- anatase TiO2:B,H (1 B replacing Ti, 1 interstitial H, 8-formula-unit cell), lowest-energy config. found, stress σ = 0, s.g. P1: DD-PBE0 on r²SCAN+rVV10 geometries (remark: not checked against measurements) theoretical VBM–CBM gap 3.63 eV